Calculated properties

formula	symmetry	case	method	result
LaMgPd	P-62m, no. 189	(11-20) face, terminated by a half-occupied layer of Mg over 2 Mg and, on the other side, terminated by a half-occupied layer of Mg over 2 La	DFT (r2SCAN)	mean specific surface energy 0.98 J m-2; azimuthally averaged mean surface stress (tensile > 0) 1.1 N/m
Mg3CdTe4	P-43m	Cd and Mg on each other's sites, charge: 0	r²SCAN+rVV10	energy required to interchange two atoms on nearby lattice sites 0.00 eV
tungstenite (tungsten disulphide)	P63/mmc, no. 194	Ta at the W position (Ta_W)	r²SCAN+rVV10 with HSE06 band edges	trap level E_t − E_v (0/−1) 0.09 eV; trap depth E_c − E_t (0/−1) 1.48 eV
zinc orthosilicate-III	-	interstitial O (O_i), in the growth limit that most favours this defect	r²SCAN with HSE06 band edges	defect formation enthalpy with the Fermi energy at midgap 3.33 eV
Mo0.75Rh0.25O2	P42/mnm, no. 136	disordered solid solution	r²SCAN+U	average volume per atom 11.2 Å³/atom
Zr2Al3	Fdd2, no. 43	neutral Zr-site vacancy (V_Zr), under zirconium-rich conditions	DFT (r2SCAN)	defect formation enthalpy ΔH_f 3.70 eV
calcium borohydride diammoniate (Ca(NH3)2(BH4)2)	Pbcn, no. 60	-	r²SCAN+rVV10	exfoliation energy per unit area 18.8 meV/Å^2; E_exfol/atom 26 meV/atom; ionization potential (IP) of the isolated layer 6.55 eV; electron affinity E_EA of the free-standing monolayer 0.60 eV; layer thickness z_max − z_min from atomic coordinates 5.73 angstrom
europium aluminium borate (EuAl3(BO3)4)	C2, no. 5	(001) face, terminated by O over O and Al and, on the other side, terminated by O over O and B	DFT (r2SCAN)	mean specific surface energy 0.90 J m-2; azimuthally averaged mean surface stress (tensile > 0) 2.7 N/m
diamond-cubic germanium	-	C-Si pair (C_Ge–Si_Ge)	hybrid DFT (HSE06)	binding energy for E_F at the VBM (energy cost of separating the pair) 0.11 eV; binding energy for E_F at midgap (energy cost of separating the pair) 0.11 eV; binding energy for E_F at the CBM (energy cost of separating the pair) 0.11 eV; binding energy for neutral defects (energy cost of separating the pair) 0.11 eV
Ba2BiSbO6	R-3	F on O's site	hybrid DFT (HSE06)	trap level E_t − E_v (+1/−1) 2.38 eV; trap depth E_c − E_t (+1/−1) 0.49 eV
HfCu2P2	P-3m1	(10-11) surface, ending in Cu over P	DFT (r2SCAN)	E_vac − E_F 4.19 eV
Gd2Cu2Cd	P4/mbm, no. 127	(201) face, terminated by Cu over Gd	DFT (r2SCAN)	surface energy 1.06 J m-2